We ran r2SCAN+rVV10 on NH$_3$ on hydroxylated wurtzite ZnO (10$\bar{1}$0) with 3.0 on-top OH, 3.0 bridging OH and 3.0 co-adsorbed H$_2$O molecules per nm² (coverage 0.75 per nm², intact) and found that its energy cost of deforming the surface to its adsorbed geometry is 0.53 eV, its adsorbate distortion energy is 0.01 eV, its interaction energy of the deformed adsorbate and surface is -1.11 eV, its adsorption energy contribution from nonlocal vdW correlation is -0.12 eV, its adsorption-induced change in zero-point energy is 0.10 eV and its highest harmonic wavenumber of the adsorbate is 3592 cm^-1. When the aqueous Si(OSiH$_3$)$_2$(OCH$_3$)-OSiH$_3$ + F⁻ reaction (Si–O cleavage, SiO$_2$ cluster model) (3 further explicit waters, etchant at 1 mol/L, associative path) is calculated with PBE0-D3(BJ)/SMD//B3LYP-D4 (remark: this method missed its lab check), the maximum Gibbs energy rise from the reactants or any minimum to a later transition state at 25 °C is 88.2 kJ mol⁻¹ and the log10 of the pseudo-first-order Eyring rate constant per bond in s⁻¹ at 25 °C and 1 mol/L etchant is -2.7.